With MACE-MPA-0 (machine-learned potential), we obtain for HfPbSc2O6 [Pmn21] a bulk modulus of 151 GPa.
With SevenNet-0 (machine-learned potential), we obtain for AlFeMnSb [P21] a bulk modulus of 101 GPa.
Calculations on AlBNSb [P-6m2] with PET-OMAD-S+D3(BJ) (machine-learned potential) yield a bulk modulus of 98 GPa.
With PET-OMAD-S (machine-learned potential), we obtain for YHg [Pm-3m] a bulk modulus of 67 GPa.